[AM05] Nb4Au in Fmmm: density of electronic states g(E) within roughly 0.4 eV on either side of the Fermi level = 0.942 states/eV per atom
[hybrid DFT (HSE06)] Cs2Pb2BrCl5 in Cm: computed band-gap energy = 4.05 eV